## m-zirconium oxide, complex of an oxygen vacancy defect and a substitutional carbon impurity at the oxygen site, charge -1, spin 1/2, on the O site with 4 Zr at a mean 2.21 Å and the O site with 3 Zr at a mean 2.09 Å, about C1 symmetry, nucleus: Zr with 6 O at 2.04 to 2.28 Å, with the most spin
r²SCAN on HSE06 geometries results
remark: not checked against measurements
quadrupole coupling eQVzz/h of ⁹¹Zr: -51.4 MHz